compound	space group	case	method	WF [eV]
LiAuIn2	Fm-3m	(211) surface	r2SCAN+rVV10	3.7
lanthanum scandium oxide La2Sc3O7	C2/m	(31-1) surface	r2SCAN	2.1
YHf2ZrN4	P63/mmc	(0001) surface	r2SCAN	3.5
ThCr2Si2-type Co2Si2Sr	-	(103) surface, no spin	r2SCAN	3.5
sodium tantalum nitride Na3Ta7N12	C2/m	(101) surface	r2SCAN	3.4
nickel aluminum silicide Ni3Al2Si3	P4/nmm	(100) surface, no spin	r2SCAN	4.8
B2GeHf2	P6_3/mmc	(10-12) surface	r2SCAN	3.8
gamma′-Ni3Al	Pm-3m	(221) surface	r2SCAN	4.5